formula & system & theory & remark & net Si gain per ALD cycle at a substrate temperature of 200 °C [atoms/nm²] & net Ti gain per ALD cycle at a substrate temperature of 200 °C [atoms/nm²] \\
\hline
thermal ALD of TiSi2 on Si-terminated C49-TiSi2(021) (axes a < c < b) from Ti(N(CH3)2)2Cl2, then SiH2Cl2 & doses: 10 Pa for 2 s then 100 Pa for 10 s, with 5 s purges & a mean-field microkinetic model on rev-vdW-DF2 (worse than guessing on published processes) & this model missed its lab check; growth from the precursor alone may be false; the model has no sink for the precursor's carbon, so any that stays limits growth; some by-products' volatility is assumed; no growth of TiSi2, with solid C favoured; that may be false, as this functional puts deposition too far uphill & 0.00 & 0.00 \\